Computed values

CsBeBrCl2 (space group #9)
functional: DFT-r2SCAN
volume: 31.4 Å³ per atom

Na4InI5 (space group Immm)
functional: DFT-r2SCAN
volume: 35.8 Å³ per atom